Calculated properties

Within LAK on r2SCAN geometries, an In atom (bonded to 6 O; 3.37 Å from the defect) at an O vacancy holding one H (charge -1; as H on metal; the missing O was bonded to 1 In, 1 Ga and 1 Zn; nearest metals Zn at 1.8 Å, In at 2.4 Å, Ga at 2.8 Å, In at 2.9 Å and Zn at 3.0 Å) in amorphous InGaZnO4 of low density (5.53 g/cm³) (remark: such values missed their lab check, which had only other elements; a learned potential made the glass; metals trap two of the electrons, and in HSE06 such forms are almost never as stable as charge +1; includes a lasting rearrangement of the glass) is found to have a ¹¹⁵In C_Q of -158 MHz.